We ran r2SCAN+rVV10//rev-vdW-DF2 on the reaction Ni(CH2CHCH2)(Cp)* → Ni(Cp)* + CH2CHCH2* on Ni-terminated δ-Ni2Si(100) (axes b < a < c) precovered with 22.9 Ni per nm² (1.05 nm² cell) (remark: the same calculation in rev-vdW-DF2 missed its lab check on clean surfaces' barriers; may include the slab's own magnetism; an adsorbate's ring lies on the surface, and has nearly left its metal; an adsorbed state may be short-lived; the barrier may be too high, as the path starts above the reactants' lowest state; the program warned about an electronic state; no saddle was found on the path) and found that its energy of the proposed path's top above the adsorbed reactant is 0.35 eV.